Simulation summary

compound, symmetry, system, method, remark, result
monoclinic hafnia, P21/c, "(N(O) + Ti(Hf)) complex, charge +2, spin 1/2, on the O site with 3 Hf at a mean 2.08 Å, about C1 symmetry, nucleus: Hf with 6 O at 2.04 to 2.23 Å and 1 N at 2.34 Å, 2.34 Å from the atom with the most spin", PBEsol on HSE06 geometries, hardly checked against measurements for such a metal; the isotropic part lacks core polarization, isotropic ¹⁷⁷Hf hyperfine coupling a -9.24 MHz; axial ¹⁷⁷Hf hyperfine coupling b (A∥ = a + 2b) -0.39 MHz
amorphous indium gallium zinc oxide with an atomic ratio of In:Ga:Zn = 3:1:1, -, "O atom (bonded to 2 In and 2 Zn; 3.19 Å from the defect) at interstitial H (charge -1; as H on metal; nearest metals Zn at 1.6 Å, Ga at 1.8 Å, In at 3.1 Å, In at 3.3 Å and In at 3.3 Å)", HSE06 on r2SCAN geometries, "such values missed their lab check; a learned potential made the glass; usually not the lowest form at this charge; the sign means little, as η is near 1", quadrupole coupling C_Q of ¹⁷O -3.30 MHz
gas-phase abstraction reaction between Rh(EtCp)(CO)2 and CH3 yielding Rh(cyclo[C(CHCH3)CHCHCHCH])(CO)2 plus CH4, -, -, PBE0-D3(BJ)//ωB97X-D3(BJ), the same calculation in ωB97M-V missed its lab check on activation energies, "activation enthalpy at 298 K (from separated reactants, doublet path) 20.3 kJ/mol"
"Sc:Hf0.75Zr0.25O2 in the antipolar Pbca phase, 12.5 cation% Sc, with compensating V_O on 3.12% of O sites", -, "stress-free, one quasi-random Hf21Zr7Sc4O62 cell", DFT (LDA), not checked against measurements, shortest edge of the pseudocubic cell 4.970 Å; middle edge of the pseudocubic cell 5.035 Å; longest edge of the pseudocubic cell 5.143 Å
Aurivillius-phase SBT, Cmc21, Pd(i), DFT (r2SCAN), the spin is unsure; a lower state may be missing, "local moment on the Pd atom (charge +1, in its PAW sphere) 0.67 μB"
SiO2/Si0.75Ge0.25(001) system with the in-plane lattice parameter fixed to that of Si, -, O atom (bonded to 2 Si at 1.59 to 1.70 Å with an angle of 163°; 2.4 Å from the defect's centre; 0.4 Å into the Si0.75Ge0.25 from the interface) at a Ge vacancy (charge -1; spin moment 1 μB; 2.1 Å into the Si0.75Ge0.25 from the interface) in a stack, r2SCAN ΔSCF on HSE06 geometries, atoms' shifts narrowly missed their lab check; one small model of the interface; the alloy is an ordered stand-in; the mean of any spin-split line, core-level O 1s binding-energy shift (relative to the same atom without the defect) -1.18 eV
InP (indium(III) phosphide), F-43m, "ordered alloy formed by replacing 1 out of every 8 In atoms with Be, neutral In7BeP8 cell of symmetry F-43m, in tension along [111], other stresses relaxed", DFT (r2SCAN), -, volume change (at 20.6% tensile strain) 14.4 %; volume change (at 21.2% tensile strain) 15.2 %; volume change (at 22.5% tensile strain) 17.0 %
Ta2Si, I4/mcm, "free-standing 0.45 nm diameter [100] nanowire, 6 atoms per repeat, as Ta4Si2", DFT (r2SCAN), -, share of the bulk's bonds lost in the ideal cut (bonds of up to 3.16 Å) 58 %; share of undercoordinated atoms in the ideal cut 100 %
amorphous ternary oxide containing indium and zinc in a mole ratio of 1 to 1, -, "O atom (bonded to 3 In and 1 Zn at 2.02 to 2.44 Å), defect-free, quenched sample 7", DFT (r2SCAN), such values missed their lab check; a learned potential made the glass, quadrupole coupling C_Q of ¹⁷O 2.94 MHz; field-gradient asymmetry η 0.33
C, Fd-3m, "Mg on C's site next to N on C's site, charge +1, spin 1, about C3v symmetry, nucleus: C with 4 C at 1.49 to 1.56 Å, 1.49 Å from the atom with the most spin, mean of 6 alike", hybrid DFT (HSE06), -, isotropic ¹³C hyperfine coupling a -6.89 MHz; axial ¹³C hyperfine coupling b (A∥ = a + 2b) 1.33 MHz; net spin on the atom (in its Voronoi cell) 0.010 electrons; net s spin on the atom (in its PAW sphere) -0.002 electrons; net p spin on the atom (in its PAW sphere) 0.002 electrons
α-cristobalite SiO2(101) with 4.9 single silanols per nm², -, "band of the Si-O stretch of OH bonded to Si (one mode per cell) at the reacting site after the step O-H* + InMe3 → O-InMe2* + CH4, 1.6 nm² cell", rev-vdW-DF2, not checked against measurements; the product may have lower forms, "infrared intensity (per cell, field normal to the surface) 38 km/mol"
Ga–Sb bond cleavage in Ga(OH)2(H2O)-SbH2 (a cluster model of GaSb) by HBr in aqueous solution, -, "3 further explicit waters, etchant at 1 mol/L, its parts already together, a path on which the metal first binds the new group", LC-ωPBE-D3(BJ)/SMD//B3LYP-D4, this method missed its lab check; includes the metal's uptake of water; the metal may hold too few waters, Gibbs energy of the product complex relative to the separated reactants (25 °C) -27.8 kJ/mol
amorphous indium gallium zinc oxide with an atomic ratio of In:Ga:Zn = 2:1:2, -, "In atom (with a share of the trapped electrons; neighbours O at 2.20, 2.21, 2.28, 2.36 and 2.38 Å; nearest metal In at 2.85 Å; 2.12 Å from the defect) at an O vacancy holding one H (charge -1; as H on metal; the missing O was bonded to 2 In and 2 Zn; nearest metals In at 2.0 Å, Zn at 2.0 Å, In at 2.1 Å, Zn at 2.3 Å and Ga at 3.4 Å)", HSE06 ΔSCF on r2SCAN geometries, "not checked against measurements; a learned potential made the glass; it may ionize in a larger cell; metals trap two of the electrons, and in HSE06 such forms are almost never as stable as charge +1; without the cell's charged background, about 0.2 eV higher per unit of positive charge", core-level In 3d binding-energy shift (relative to its element's mean in the defect-free film) -0.42 eV
amorphous ternary oxide containing indium and gallium in a mole ratio of 2 to 1, -, "O atom (bonded to 3 In and 1 Ga at 1.96 to 2.32 Å), defect-free, quenched sample 7", HSE06 on r2SCAN geometries, such values missed their lab check; a learned potential made the glass, quadrupole coupling C_Q of ¹⁷O -2.88 MHz
AlN, F-43m, "Te on N's site at the intrinsic stacking fault on (111), charge +1, relative to its site in the bulk on the polar fault's lower-energy side", HSE06 on r2SCAN geometries (VASP), not checked against measurements; uncertain by about 0.02 eV from the potential step across the fault, "site energy (0.3 Å from the fault's middle towards the anion face, in hexagonal stacking) 0.621 eV; site energy (2.2 Å from the fault's middle towards the cation face, in hexagonal stacking) 0.089 eV; site energy (4.7 Å from the fault's middle towards the cation face, in cubic stacking) -0.246 eV"
bare W(110) slab, -, "surface W atom (bonded to H and 10 W, and to C and Ga of the adsorbate; 0.1 Å above the adsorbate-free surface's top heavy atom; one of 3 alike) beside intact adsorbed GaEt3, coverage 0.88 per nm²", r2SCAN+rVV10, "at best metastable, as a reacted form is lower", bond length W-H 2.06 Å; shortest bond length W-W 2.73 Å; longest bond length W-W 3.20 Å; bond length W-C (to the adsorbate) 2.59 Å; bond length W-Ga (to the adsorbate) 2.69 Å